First-principles data

1. wulfenite (lead molybdenum oxide) [I4₁/a], (001) surface, d_slab = 15.4 Å: rev-vdW-DF2 electron affinity (EA) 4.71 eV
2. O3-potassium chromium disulfide, (112̄0) surface, d_slab = 3.6 Å: GGA-PBEsol surface energy γ 0.40 J/m²
3. TiCuAl₄ [P4/nmm]: GGA-PBE calculated band gap E_g 0.00 eV
4. CaMn₂P₂ [P3̄m1]: GGA-PBEsol V/N 16.1 Å³/atom
5. Bi2InSbS2Te4, sheet: r²SCAN (remark: doubtful) ionisation energy 5.45 eV
6. GaAlP₂ [R3m], (112̄0) surface, d_slab = 9.6 Å: HSEsol electron affinity (EA) 4.47 eV
7. Ge3SiO8 [Cmmm], neutral Si-on-Ge antisite (site 1 of 2), 24-atom cell: HSEsol calculated widest DOS gap near the Fermi level E_F 3.726 eV, calculated highest occupied to lowest unoccupied eigenvalue gap 3.726 eV
8. BeTiCTe [R3m], neutral Be vacancy, 28-atom cell, from the pure elements: RPBE (remark: doubtful: it includes the strain energy of another functional's geometry) formation energy -0.34 eV
9. Ni₂GeSi [P2₁/m]: GGA-PBE unit-cell parameter a 5.293 angstrom, lattice constant b 3.402 angstrom, cell length c 5.763 angstrom, ρ_calc 6.979 g/cm³, avg. NN distance r_NN 2.316 angstrom, ∠(a, c) of the conventional cell 90.06 deg
10. SbAs₄ [C2/m], neutral antimony monovacancy, 30-atom supercell, Sb-rich conditions: GGA-PBE formation energy 0.90 eV
11. Sc₂InGaO₆ [R3], neutral indium monovacancy, 40 atoms/cell: GGA-PBE total magnetization of the cell 3 μ_B, largest local spin magnetic moment μ_spin 0.506 μ_B
12. D019 Mg₃Sn, neutral tin antisite on the magnesium site, 24-atom supercell, Sn-rich conditions: r²SCAN formation energy 0.09 eV